Computed values

Calculations on HfSnO4 (Pmmm, no. 47) with an optimally tuned hybrid (PBE-based, with a spin-orbit correction) yield a computed band gap indirectness (E_dir − E_g) from the optimally tuned hybrid of 0.00 eV.